Crystal & Symmetry & Case & Functional & Remark & ΔH_f [eV per atom] & lab value \\
\hline
iridium telluride (IrTe2) & C2/m & - & r²SCAN & doubtful: it includes the strain energy of another functional's geometry & -0.35 & - \\
intermetallic MnFe3 & P-6m2 & - & PBEsol & - & -0.04 & - \\
FeB-type TiSi & - & - & PBE & - & -0.77 & formation enthalpy = -39.2 kcal/mol (orthorhombic) \\
titanium nickel tin silicide (Ti2Ni2SnSi) & Pmn21 & - & revPBE & doubtful: it includes the strain energy of another functional's geometry & -0.53 & - \\
hafnium titanium nitride (HfTiN2) & P-3m1 & - & PET-OMat-S (machine-learned potential) & - & -1.48 & - \\
tin hafnium oxide (SnHf3O8) & C2/m & - & SevenNet-l3i5 (machine-learned potential) & - & -3.05 & - \\
bismuth antimonide (BiSb) & R3m & - & LAK & doubtful: it includes the strain energy of another functional's geometry & 0.05 & - \\
zirconium chloride (ZrCl4) & P2/c & - & optB88-vdW & - & -2.12 & formation enthalpy = -980.5 kJ/mol (single crystal, 298 K) \\
zinc cadmium mercury telluride (ZnCd2Hg3Te6) & P1 & - & r²SCAN & - & -0.37 & - \\
AgLiH4N2 & Fdd2 & - & PBEsol & - & -0.27 & - \\
intermetallic RuNi3 & Pmmn & - & PBEsol & - & 0.11 & - \\
gallium aluminum arsenide (GaAl3As4) & Amm2 & - & r²SCAN+D3(BJ) & doubtful: it includes the strain energy of another functional's geometry & -0.56 & - \\
CsRbIn2Br3F3 & R3m & - & LDA & - & -2.03 & - \\
Sn2Ge2SeTe3 & Pm & 2D sheet, 1 layer & LDA & doubtful: it includes the strain energy of another functional's geometry & -0.12 & - \\
Ge7C & P-43m & - & PBE & - & 0.30 & - \\
Ta2MoCo & Fm-3m & - & PBEsol & - & -0.13 & - \\